[r2SCAN ΔSCF] Ti3AlC–monoclinic HfO2–Ti3AlC junction with all three layers (001)-oriented, added Nb atom (bonded to 4 O at 1.92 to 2.69 Å and 1 Al at 2.65 Å; 2.2 Å into the monoclinic HfO2(001) from the electrode's outer plane) at Nb on Hf's site (2.2 Å into the monoclinic HfO2(001) from the electrode's outer plane) in a stack (remark: atoms' shifts narrowly missed their lab check; one small model of the interface; the stack's own moments are left out; a final state screened by an electron from the metal, up to 1 eV under the poorly screened one; the oxide's binding energies are probably too high): difference of the Nb 3d binding energy from that of gaseous NbF5 (the solid's counted from the Fermi level, and the gas's from the vacuum level) = -13.01 eV